Simulation summary

## Mg2AgAu5 (Pbam)
r²SCAN results
PDOS(E_F) of silver 4d orbitals per eV per atom of Ag: 0.052
PDOS(E_F) of gold 5d orbitals per eV per atom of Au: 0.078

## Rh3La4 (R-3m)
r²SCAN results
PDOS(E_F) of lanthanum 5d orbitals per eV per atom of La: 0.37
PDOS(E_F) of lanthanum 4f orbitals per eV per atom of La: 0.041
PDOS(E_F) of rhodium 4d orbitals per eV per atom of Rh: 0.16

## AgCu2CaAs2 (P-3m1)
r²SCAN results
PDOS(E_F) of calcium 3d orbitals per eV per atom of Ca: 0.21
PDOS(E_F) of copper 3d orbitals per eV per atom of Cu: 0.29
PDOS(E_F) of silver 4d orbitals per eV per atom of Ag: 0.18
PDOS(E_F) of arsenic 4s orbitals per eV per atom of As: 0.018
PDOS(E_F) of arsenic 4p orbitals per eV per atom of As: 0.87

## RhSr3N3 (P63/m)
r²SCAN results
PDOS(E_F) of strontium 4d orbitals per eV per atom of Sr: 0.27
PDOS(E_F) of rhodium 4d orbitals per eV per atom of Rh: 0.82
PDOS(E_F) of nitrogen 2p orbitals per eV per atom of N: 0.43

## Zr5MgSc2 (Amm2)
r²SCAN results
PDOS(E_F) of scandium 3d orbitals per eV per atom of Sc: 0.96
PDOS(E_F) of zirconium 4d orbitals per eV per atom of Zr: 1.26

## Pt7Y3Si4 (C2/m)
r²SCAN results
PDOS(E_F) of yttrium 4d orbitals per eV per atom of Y: 0.40
PDOS(E_F) of platinum 5d orbitals per eV per atom of Pt: 0.22
PDOS(E_F) of silicon 3p orbitals per eV per atom of Si: 0.27

## RhLaH2 (P4/mmm)
r²SCAN results
PDOS(E_F) of lanthanum 5d orbitals per eV per atom of La: 0.70
PDOS(E_F) of lanthanum 4f orbitals per eV per atom of La: 0.071
PDOS(E_F) of rhodium 4d orbitals per eV per atom of Rh: 0.42
PDOS(E_F) of hydrogen 1s orbitals per eV per atom of H: 0.033

## DyCuSn (P63/mmc)
r²SCAN results
PDOS(E_F) of dysprosium 5d orbitals per eV per atom of Dy: 0.53
PDOS(E_F) of copper 3d orbitals per eV per atom of Cu: 0.081
PDOS(E_F) of tin 5s orbitals per eV per atom of Sn: 0.007
PDOS(E_F) of tin 5p orbitals per eV per atom of Sn: 0.14

## Ca4ZnGa2 (R-3m)
r²SCAN results
PDOS(E_F) of calcium 3d orbitals per eV per atom of Ca: 0.46
PDOS(E_F) of zinc 3d orbitals per eV per atom of Zn: 0.016
PDOS(E_F) of gallium 4s orbitals per eV per atom of Ga: 0.007
PDOS(E_F) of gallium 4p orbitals per eV per atom of Ga: 1.45

## Ni6Sc12Te (Im-3)
r²SCAN results
PDOS(E_F) of scandium 3d orbitals per eV per atom of Sc: 0.79
PDOS(E_F) of nickel 3d orbitals per eV per atom of Ni: 0.32
PDOS(E_F) of tellurium 5s orbitals per eV per atom of Te: 0.028
PDOS(E_F) of tellurium 5p orbitals per eV per atom of Te: 0.078

## Pd4Mg4Y3 (Immm)
r²SCAN results
PDOS(E_F) of yttrium 4d orbitals per eV per atom of Y: 0.95
PDOS(E_F) of palladium 4d orbitals per eV per atom of Pd: 0.11

## RuMgNd4 (F-43m)
r²SCAN results
PDOS(E_F) of neodymium 5d orbitals per eV per atom of Nd: 1.03
PDOS(E_F) of ruthenium 4d orbitals per eV per atom of Ru: 0.41

## HfLa2CaP4 (P2/m)
r²SCAN results
PDOS(E_F) of calcium 3d orbitals per eV per atom of Ca: 0.033
PDOS(E_F) of lanthanum 5d orbitals per eV per atom of La: 0.10
PDOS(E_F) of lanthanum 4f orbitals per eV per atom of La: 0.029
PDOS(E_F) of hafnium 5d orbitals per eV per atom of Hf: 0.14
PDOS(E_F) of phosphorus 3p orbitals per eV per atom of P: 0.11

## In5PtMg8 (I-4m2)
r²SCAN results
PDOS(E_F) of platinum 5d orbitals per eV per atom of Pt: 0.15
PDOS(E_F) of indium 5s orbitals per eV per atom of In: 0.11
PDOS(E_F) of indium 5p orbitals per eV per atom of In: 0.47

## Co3Ge2 (Cmcm)
r²SCAN results
PDOS(E_F) of cobalt 3d orbitals per eV per atom of Co: 0.61
PDOS(E_F) of germanium 4s orbitals per eV per atom of Ge: 0.021
PDOS(E_F) of germanium 4p orbitals per eV per atom of Ge: 0.17

## Ni2MgCa3 (C2/m)
r2SCAN+rVV10 results
PDOS(E_F) of calcium 3d orbitals per eV per atom of Ca: 0.43
PDOS(E_F) of nickel 3d orbitals per eV per atom of Ni: 0.52

## AlPt2Ba (R-3m)
r²SCAN results
PDOS(E_F) of barium 5d orbitals per eV per atom of Ba: 0.34
PDOS(E_F) of platinum 5d orbitals per eV per atom of Pt: 0.17
PDOS(E_F) of aluminum 3p orbitals per eV per atom of Al: 0.35

## IrRuP (F-43m)
r²SCAN results
PDOS(E_F) of ruthenium 4d orbitals per eV per atom of Ru: 1.31
PDOS(E_F) of iridium 5d orbitals per eV per atom of Ir: 0.76
PDOS(E_F) of phosphorus 3p orbitals per eV per atom of P: 0.14

## CoMgGe2 (Cmcm)
r²SCAN results
PDOS(E_F) of cobalt 3d orbitals per eV per atom of Co: 0.65
PDOS(E_F) of germanium 4s orbitals per eV per atom of Ge: 0.035
PDOS(E_F) of germanium 4p orbitals per eV per atom of Ge: 0.24

## Ga3ZnSc3 (C2/m)
r²SCAN results
PDOS(E_F) of scandium 3d orbitals per eV per atom of Sc: 0.81
PDOS(E_F) of zinc 3d orbitals per eV per atom of Zn: 0.015
PDOS(E_F) of gallium 4s orbitals per eV per atom of Ga: 0.013
PDOS(E_F) of gallium 4p orbitals per eV per atom of Ga: 0.22

## Pt5FeSb (P4/mmm)
r²SCAN results
PDOS(E_F) of iron 3d orbitals per eV per atom of Fe: 0.68
PDOS(E_F) of platinum 5d orbitals per eV per atom of Pt: 0.21
PDOS(E_F) of antimony 5s orbitals per eV per atom of Sb: 0.024
PDOS(E_F) of antimony 5p orbitals per eV per atom of Sb: 0.11

## ZnLa3N (Pm-3m)
r2SCAN+rVV10 results
PDOS(E_F) of lanthanum 5d orbitals per eV per atom of La: 1.00
PDOS(E_F) of lanthanum 4f orbitals per eV per atom of La: 0.075
PDOS(E_F) of zinc 3d orbitals per eV per atom of Zn: 0.011
PDOS(E_F) of nitrogen 2p orbitals per eV per atom of N: 0.036

## InTiZr2O (P4/mmm)
r²SCAN results
PDOS(E_F) of zirconium 4d orbitals per eV per atom of Zr: 0.77
PDOS(E_F) of titanium 3d orbitals per eV per atom of Ti: 0.85
PDOS(E_F) of indium 5s orbitals per eV per atom of In: 0.021
PDOS(E_F) of indium 5p orbitals per eV per atom of In: 0.21
PDOS(E_F) of oxygen 2p orbitals per eV per atom of O: 0.068

## In4AuPtSr2 (Amm2)
r²SCAN results
PDOS(E_F) of strontium 4d orbitals per eV per atom of Sr: 0.36
PDOS(E_F) of platinum 5d orbitals per eV per atom of Pt: 0.19
PDOS(E_F) of gold 5d orbitals per eV per atom of Au: 0.067
PDOS(E_F) of indium 5s orbitals per eV per atom of In: 0.065
PDOS(E_F) of indium 5p orbitals per eV per atom of In: 0.42